Computed values

* Li5MgSn2 (I-42d): r²SCAN enthalpy of formation -0.4 eV atom⁻¹
* monoclinic PdP₄ (P2₁/c, no. 14): r²SCAN enthalpy of formation -0.2 eV atom⁻¹
* LiNiBe2 (Fm-3m): r²SCAN enthalpy of formation -0.1 eV atom⁻¹
* rhombohedral Rb₃PSe₄ (R3c, no. 161): r²SCAN enthalpy of formation -1.0 eV atom⁻¹
* MgSeO3 (Pnma): r2SCAN+rVV10 enthalpy of formation -1.8 eV atom⁻¹; vs experiment: MgSeO3 (amorphous): formation enthalpy = -892.22 kJ/mol (298 K)
* tetragonal Rh₂LiP₂ (P4̄m2, no. 115): r²SCAN enthalpy of formation -0.7 eV atom⁻¹
* pyrite-type CdS₂: HSE enthalpy of formation -0.4 eV atom⁻¹
* trigonal Ta₃TeSe₅ (P3m1, no. 156): r2SCAN+rVV10 enthalpy of formation -0.8 eV atom⁻¹
* monoclinic SrBaNCl (P2₁/m, no. 11): r2SCAN+rVV10 enthalpy of formation -1.7 eV atom⁻¹
* cubic PtNiMgLi (F4̄3m, no. 216): r²SCAN enthalpy of formation -0.4 eV atom⁻¹
* monoclinic ordered Hf₀.₅Zr₀.₅O₂ (P2₁/c, no. 14): r²SCAN enthalpy of formation -3.8 eV atom⁻¹
* VWP2 (Imm2): GGA-PBEsol enthalpy of formation -0.7 eV atom⁻¹
* rhombohedral TlCsO₂ (R3̄m, no. 166): r²SCAN enthalpy of formation -1.0 eV atom⁻¹
* monoclinic Be₂Li₂O₃ (C2/m, no. 12): r²SCAN enthalpy of formation -2.5 eV atom⁻¹
* monoclinic MoHg₃O₂F₄ (C2, no. 5), spin-unpolarized: r2SCAN+rVV10 enthalpy of formation -1.8 eV atom⁻¹
* trigonal Cd₂BaAs₂ (P3̄m1, no. 164): r2SCAN+rVV10 enthalpy of formation -0.8 eV atom⁻¹